Simulation summary

With DFT-r2SCAN, we obtain for TiAg5 (space group P4/mmm, tetragonal) (remark: doubtful: a missing or small moment may come from starting with too little spin, or none) a ΔE_f of 0.05 eV atom⁻¹.